amorphous In-Ga oxide (In:Ga = 1:2), H atom (neighbours Ga at 1.70 Å (which has 4 O), In at 1.99 Å (5 O); nearest O at 2.50 and 2.50 Å) at an O vacancy holding one H (charge -1; as H on metal; the missing O was bonded to 3 In and 1 Ga; nearest metals Ga at 1.8 Å, In at 2.2 Å, In at 2.4 Å, In at 2.7 Å and Ga at 2.8 Å); r2SCAN (remark: such values missed their lab check, which had only other elements; a learned potential made the glass; metals trap two of the electrons, and in HSE06 such forms are almost never as stable as charge +1; includes a lasting rearrangement of the glass); quadrupole coupling C_Q of ²H 0.068 MHz; field-gradient asymmetry η 0.07
BN (space group F-43m), recoiling N atom, bonded to 4 B, 184-atom cell at 0 K, kicked along [-0.2 -1 -0.57], 29° from pointing at a bonded neighbour, on a line that passes 0.8 Å from the B atom 1.4 Å ahead, one trajectory after a recoil of 35.7 eV; r²SCAN molecular dynamics; time of the highest potential energy 27.9 fs; distance of the struck atom from its site (at the highest potential energy) 2.43 Å; closest B-B approach in the cell 1.72 Å; closest B-N approach in the cell 1.03 Å; closest N-N approach in the cell 1.17 Å
cleavage of the Zn–Te bond by HF in water for the Zn(OH)(H2O)2-TeH cluster model of ZnTe, 3 extra explicit H2O, [etchant] = 1 M, incoming ligand coordinates to the metal first; PBE0-D3(BJ)/SMD//B3LYP-D4 (remark: this method missed its lab check; the change with temperature is unreliable; a structure keeps a stray imaginary mode; the metal has fewer neighbors than in many solids, so may react far more easily than its film; the metal may hold too few waters; ωB97M-V's barriers on metals are below measured ones); log10 of the Eyring rate per bond in s⁻¹ (80 °C, 1 mol/L of etchant) 4.7
amorphous oxide of In and Zn in the atomic ratio 1:5, Zn atom (bonded to 4 O; 3.79 Å from the defect) at an O vacancy (charge +2; the missing O was bonded to 1 In and 2 Zn; nearest metals In at 2.1 Å, Zn at 2.3 Å, Zn at 2.4 Å, Zn at 3.1 Å and Zn at 3.1 Å); LAK on r²SCAN geometries (remark: such values missed their lab check; a learned potential made the glass); quadrupole coupling C_Q of ⁶⁷Zn 34.1 MHz
decomposition of surface-bound SiCl3CH3 to surface-bound CH3 and SiCl3 on silicon-terminated Mo5Si3(110); r²SCAN+rVV10//rev-vdW-DF2 (remark: not checked against measurements); reaction energy (each species adsorbed separately) -0.60 eV
TiN(111), with a full layer of NH in the places of the next N, reaction N-H* + MgCp2 → N-Mg(C5H5)* + CpH (first ligand exchange), 0.93 nm² cell; transition-state theory on rev-vdW-DF2//r²SCAN+rVV10 (remark: r2SCAN+rVV10 missed its lab check on barriers); log10 of the rate constant of crossing the barrier in s⁻¹ (from an intermediate, 100 °C) 5.8; log10 of the rate constant of crossing the barrier in s⁻¹ (from an intermediate, 200 °C) 7.2; log10 of the rate constant of crossing the barrier in s⁻¹ (from an intermediate, 300 °C) 8.2; log10 of the rate constant of crossing the barrier in s⁻¹ (from an intermediate, 400 °C) 8.8
amorphous oxide of Ga and Zn in the atomic ratio 2:1, O atom (bonded to 2 Ga and 1 Zn; 2.45 Å from the defect) at an O vacancy with one H 2.0 Å away (charge -1; as H on metal; the missing O was bonded to 2 Ga and 2 Zn; the metals nearest to the vacant site are Ga at 1.5 Å, Zn at 1.6 Å, Ga at 2.0 Å, Zn at 2.7 Å and Zn at 2.8 Å); LAK on r²SCAN geometries (remark: such values missed their lab check; a learned potential made the glass; metals trap two of the electrons); quadrupole coupling C_Q of ¹⁷O 4.81 MHz
Na-B co-doped wurtzite ZnO with 16.7% Na and 16.7% B on the cation sites, zero stress, single Zn32Na8B8O48 SQS, homogeneous polarization switching via the nonpolar h-BN-like phase; r²SCAN+rVV10; volume per cation site (at the transition state) 22.51 Å³; c/a ratio (at the transition state) 1.317; computed band gap (at the transition state) 1.41 eV
single S-for-Mo substitution 4.6 Å deep in the Mo/Si-terminated (110) slab of tetragonal MoSi2, off-site relaxation of S; r²SCAN+rVV10 on rescaled rev-vdW-DF2 geometries (remark: the same calculation in rev-vdW-DF2 missed its lab check on pure metals); substitution energy (S taken from gaseous H2S minus H2, Mo returned to solid Mo) 5.45 eV
gaseous Ru(NH3), name: ammineruthenium; binary-encounter-Bethe (BEB) theory on G0W0 levels//ωB97X-D3(BJ) (remark: not checked against measurements; a ground state's spin is unsure); peak total electron-impact ionization cross section 12.1 Å²; electron energy at the peak of the ionization cross section 60 eV
zinc-blende GaP, Sr_Ga; r²SCAN with HSE06 band edges (remark: such peaks were too low in GaN; this method missed its lab check on levels); emission peak if radiative (electron capture at charge 0) 1.13 eV
wurtzite ZnO(0001) thin-film capacitor with its top and bottom Mo(110) electrodes shorted together, 8 cation planes (monodomain), bcc molybdenum electrodes strained to the film; RPBE on r²SCAN+rVV10 geometries (remark: the same calculation in r2SCAN+rVV10 missed its lab check; an interface reacted; carriers spilled into the film in r2SCAN+rVV10, so barriers and fields reflect a pinned band edge, not the interface; includes any change in the interface's bonding); change in the electron barrier on polarization switching (pointing away from the electrode minus toward it) -0.06 eV
amorphous Ga2O3, Ga atom (bonded to 5 O at 1.82 to 2.28 Å), defect-free, quenched sample 6; r2SCAN (remark: such values missed their lab check; a learned potential made the glass); quadrupole coupling C_Q of ⁷¹Ga 19.2 MHz; field-gradient asymmetry η 0.58
SH/H-terminated Ge(100)-(2×1) (one of each per dimer, all SH on the same side of the dimer row), C atom (in C2H6Al; bonded to 3 H and Al; one of 2 alike) of the adsorbed product of the step S-H* + AlMe3 → S-AlMe2* + CH4, adsorbed at a surface density of 0.78 × 10¹⁴ per cm²; r²SCAN ΔSCF on r²SCAN+rVV10 geometries (remark: not checked against measurements; the product may have lower forms); core-level C 1s binding-energy shift (relative to C bonded to 3 H and Al in gaseous AlMe3) -1.35 eV; initial-state part of the C 1s shift (relative to C bonded to 3 H and Al in gaseous AlMe3) 0.06 eV; final-state (screening) part of the C 1s shift (relative to C bonded to 3 H and Al in gaseous AlMe3) -1.41 eV
bare α-Al2O3(0001), ordered monolayer of the carboxylic acid C12H25NO2 (R-COOH → RCOO* + H*, R = 11-aminoundecyl, H* on a surface anion); BEEF-vdW on rev-vdW-DF2 geometries (remark: not checked against measurements; a small difference, which magnifies errors); reaction energy per added molecule (on going from 2.56 to 3.41 per nm², negative if favourable) -3.2 eV; reaction energy per added molecule (on going from 3.41 to 5.11 per nm², negative if favourable) -1.7 eV
wurtzite GaN with Ca on 16.7% of the cation sites and Nb on 8.33% of the cation sites, stress-free, one quasi-random Ga36Ca8Nb4N48 cell, lowest unconstrained path found for polarization reversal in 48 formula units; LDA (remark: not checked against measurements); switching barrier 84.7 meV per formula unit
amorphous oxide of Ga and Zn in the atomic ratio 5:1, O atom (bonded to 2 Ga; to 3 Ga without the defect; 2.70 Å from the defect) at an O vacancy (charge 0; the missing O was bonded to 3 Ga; nearest metals Ga at 1.5 Å, Ga at 1.8 Å, Ga at 2.4 Å, Zn at 3.2 Å and Ga at 3.5 Å); HSE06 on r²SCAN geometries (remark: such values missed their lab check; a learned potential made the glass); quadrupole coupling C_Q of ¹⁷O 5.95 MHz
clean Mo(110), band of the C-H stretch of CH3 bonded to two Mo and Pt (the highest in wavenumber of 3 such; one mode per cell) at the reacting site after the step Pt(MeCp)Me3 → Pt(MeCp)Me2* + Me*, simulation cell of 1.1 nm²; PBEsol (remark: other bonds also changed, which the equation doesn't show; the product may have lower forms); mean length of the stretching bonds 1.107 Å
decomposition of surface-bound BF3 to surface-bound BF2 and fluorine adatom on Rh(100); rev-vdW-DF2; F-B distance in the transition state (breaking bond) 2.07 Å; magnitude of the transition state's imaginary frequency (rigid slab) 221 cm-1; net Bader charge on the adsorbate in the transition state -0.53 e; zero-point correction to the forward barrier -0.07 eV
pristine AlN (10-10) facet, Co atom (in C12H10Co2O6; bonded to 5 C, and to Al of the surface) of reacted dicobalt hexacarbonyl tert-butylacetylene (rearranged), adsorbed at a surface density of 0.59 × 10¹⁴ per cm²; PBEsol ΔSCF on r²SCAN+rVV10 geometries (remark: not checked against measurements; other products may be lower; less sure, as electrons probably drifted into a level that the hole pulls down; less sure for a transition metal in a compound); core-level Co 2p3/2 binding-energy shift (relative to Co bonded to 5 C and Co in gaseous CCTBA) -1.12 eV
shorted parallel-plate capacitor made of (0001)-oriented WZ Al0.67Sc0.33N and (111)-oriented, titanium-terminated TiN electrodes, 8 ML (cation planes), minority cation in zigzag chains, rocksalt TiN strained in-plane to the film, sharp interfaces, single domain, interfacial metal layer of the top electrode replaced by W, P pointing away from the top interface; HSE06 band edges on the r²SCAN+rVV10 line-up (remark: this method missed its lab check; the electrode is strained by up to 5.6%; an electrode reconstructed); electron barrier (interface that the polarization points away from) 1.08 eV; electron barrier (interface that the polarization points toward) 2.06 eV; hole barrier (interface that the polarization points away from) 3.23 eV; hole barrier (interface that the polarization points toward) 2.25 eV
(001)-oriented SnF4 surface, reaction Sn(OCH3)2* + 2 F* → Sn vacancy + SnF2(OCH3)2(g) at a top Sn atom (originally bonded to 6 F), cell area 1.65 nm²; RPBE//r²SCAN+rVV10 (remark: not checked against measurements); desorption energy of the etch product 1.37 eV
amorphous 2:1:1 indium-gallium-zinc oxide, In atom (neighbours O at 2.11, 2.12, 2.14, 2.16 and 2.36 Å; nearest metal Ga at 2.98 Å; 2.35 Å from the defect) at an O vacancy with one H 2.3 Å away (charge 0; as H on metal; the missing O was bonded to 4 In; the metals nearest to the vacant site are In at 1.9 Å, In at 2.3 Å, In at 2.6 Å, In at 2.8 Å and In at 3.5 Å); r2SCAN (remark: not checked against measurements; a learned potential made the glass; this method's Ga and In couplings were 30 to 70% too small in two measured radicals; the isotropic part lacks core polarization; this form is never the stable one in HSE06); isotropic ¹¹⁵In hyperfine coupling 220 MHz; principal ¹¹⁵In hyperfine value (smallest in size) 207 MHz; principal ¹¹⁵In hyperfine value (middle in size) 209 MHz; principal ¹¹⁵In hyperfine value (largest in size) 245 MHz
α-cristobalite SiO2(101) with 4.9 single silanols per nm², loss peak (mostly the O-H stretch of hydrogen-bonded OH bonded to Si) in the infrared difference spectrum (after less before, reacting groups only, field normal to the surface, 20 cm-1 line width) of the step O-HfCl3* + N2H4 → O-HfCl2(NHNH2)* + HCl (earlier: HfCl4 binds at O-H and loses Cl as HCl), 1.6 nm² cell; r²SCAN+rVV10 (remark: such values missed their lab check in r2SCAN+rVV10; the product may have lower forms); harmonic wavenumber 3634 cm-1